With PBEsol, we obtain for CdO (Fm-3m, No. 225) a polycrystalline longitudinal sound velocity of 5.088 km s⁻¹, a shear sound speed (polycrystalline) of 2.451 km s⁻¹ and a Debye temperature from elastic constants of 348.5 K. Experiment gives it a Debye temperature of 255 K (NaCl structure, diffraction, divalent-ion scattering factors, X-ray Debye-Waller factors).